Simulation summary

Calculations on adsorbed PH on the Si-terminated (011) facet of PtSi (axes chosen so that b < a < c) with rev-vdW-DF2 (remark: this method missed its lab check) yield a formation energy w.r.t. PH₃(g) + H₂(g) of -0.60 eV.